Simulation summary

Ru(0001) slab with a single Al-for-Ru substitution at 4.2 Å depth by rev-vdW-DF2 → vertical offset of Al above the highest atoms of the clean substrate -4.21 Å, Al displacement from the ideal lattice site 0.02 Å, r(Al–nearest Ru) 2.67 Å, atoms-in-molecules (AIM) charge of aluminum 1.80 e, Δr$_{max}$ (host atoms) 0.04 Å
amorphous Al$_2$O$_3$ film surface with an areal OH density of 7.2/nm², reaction O-H* + Ru(tmm)(CO)3 → O-Ru(CO)3(tmm·H)* (Ru(tmm)(CO)3 = tricarbonyl(trimethylenemethane)ruthenium) at a full inhibitor layer of butylphosphonic acid (bound by BuPO3H2 + OH* → PC4H10O3* + H2O; 5.4 per nm²), less one molecule per cell,, surface cell area 1.11 nm², p = 10 Pa by transition-state theory on rev-vdW-DF2//r²SCAN+rVV10 (remark: not checked against measurements; from a constrained structure, not a true saddle; one patch of a glass that a learned potential made; the reference layer relaxed to a lower form; the slab has a lower form; with estimated vibrations) → log10[k(250 °C)/s⁻¹] for the adsorbed precursor state reacting -61.1
C (carbon) (space group Fd$\bar{3}$m, No. 227), Gd substitutional, 1E20 defects/cc, defect charge -1, free-carrier scattering off by HSE06 (partly with r²SCAN force constants) + T-matrix and Boltzmann transport (remark: the same calculation in r2SCAN missed its lab check on dopants that give free carriers; from a small supercell, whose images affect the defect strongly) → κ$_L$ reduction at room temperature 85 %, thermal resistivity increment ΔW (300 K) 2.3 m K/kW
gas-phase reaction ZnCl(NEt2) → Zn(NEt2) + Cl by ωB97M-V//PBE0-D3(BJ) → BDE at 298 K 456.9 kJ/mol, reaction Gibbs free energy at 298 K and 1 bar 416 kJ/mol, reaction Gibbs free energy at 500 K and 1 bar 387 kJ/mol, reaction Gibbs free energy at 700 K and 1 bar 358 kJ/mol
pristine (0001) facet of β-phase Si$_3$N$_4$, C atom (in C3H8Si; bonded to 2 H and Si, and to Si of the surface) of reacted SiMe3Cl (split into C3H8Si (on N and Si), H (on N) and Cl (on Si)), adsorbed at an areal density of 0.67/nm² by r²SCAN+rVV10 (remark: the surface is metastable, as it has a lower form; other products may be lower) → min. C-H bond distance 1.09 Å, maximum C–H bond length 1.10 Å, C–Si bond length 1.86 Å, length of the C-Si bond to the substrate 1.86 Å, z coordinate relative to the highest non-hydrogen atom of the slab without adsorbate 1.4 Å
Ta at the Σ5 (310)[001] symmetric tilt grain boundary in fcc Cu, one solute atom per 0.81 nm² by r2SCAN meta-GGA (remark: not checked against measurements) → solute segregation energy at the as-cleaved fracture surface, no redistribution to more stable sites, relative to a substitutional site in bulk Cu (negative means attraction to the surface) 0.75 eV
B at the Σ3 (112) symmetric tilt boundary with a [1$\bar{1}$0] tilt axis in fcc iridium, interstitial occupancy, solute areal density of 2.76×10¹⁴ cm⁻² by r2SCAN meta-GGA → closest B-Ir approach 2.09 Å, net Bader charge of the B solute atom 0.34 e, expansion normal to the boundary relative to the clean boundary 0.10 Å
surface reaction CH$_3$CH$_2$OH_ads → CH$_3$CH$_2$O_ads + H_ads on Rh(111) with 6.0 × 10¹⁴ cm⁻² of preadsorbed Cl, surface cell area 1.01 nm² by harmonic transition-state theory on RPBE//rev-vdW-DF2 → log10 k$_{fwd}$ (s⁻¹) at 200 °C 2.3, log10 k$_{fwd}$ (s⁻¹) at 300 °C 4.1, log10 k$_{fwd}$ (s⁻¹) at 400 °C 5.5, log10 k$_b$ (s⁻¹ per site, unit coverages) at 300 °C 10.0